Calculated properties

[transition-state theory on HSE06-D3(BJ)//r²SCAN+rVV10] H-terminated Si(111) (one H per surface Si atom), etch step (*Si)Si(OH)3 + H2O(g) → *SiH + Si(OH)4(g) (H2O breaking the last Si-Si back bond; once the site has reacted with 2 H2O), cell area 1.15 nm² (remark: r2SCAN+rVV10 missed its lab check on barriers): log10 of the rate of crossing the barrier in s⁻¹ (from the gas at 1 Torr, per free site, 25 °C) = -15.3, log10 of the rate of crossing the barrier in s⁻¹ (from the gas at 1 Torr, per free site, 250 °C) = -8.2, log10 of the rate of crossing the barrier in s⁻¹ (from the gas at 1 Torr, per free site, 600 °C) = -4.4, log10 of the rate constant of crossing the barrier in s⁻¹ (from the adsorbed state, 25 °C) = -11.9, log10 of the rate constant of crossing the barrier in s⁻¹ (from the adsorbed state, 250 °C) = -1.9, log10 of the rate constant of crossing the barrier in s⁻¹ (from the adsorbed state, 600 °C) = 3.3
[transition-state theory on HSE06-D3(BJ)//r²SCAN+rVV10] α-cristobalite SiO2(101) with 4.9 single silanols per nm², reaction O-AlEt2* + H → O-AlEt(CH2CH2)* + H2 (hydrogen abstraction by a radical; following O-H* + AlEt3 → O-AlEt2* + C2H6; the grafted Al is bonded to one O and one OH of the surface), 1.63 nm² cell (remark: not checked against measurements): log10 of the rate of crossing the barrier in s⁻¹ (from the gas at 1 Torr, per free site, 100 °C) = 3.6, log10 of the rate of crossing the barrier in s⁻¹ (from the gas at 1 Torr, per free site, 200 °C) = 3.9, log10 of the rate of crossing the barrier in s⁻¹ (from the gas at 1 Torr, per free site, 300 °C) = 4.1, log10 of the rate of crossing the barrier in s⁻¹ (from the gas at 1 Torr, per free site, 400 °C) = 4.3